First-principles data

Nb2Cd [Fmmm] was studied in GGA-PBEsol, where its room-temperature resistivity equals 21.1 micro-ohm cm.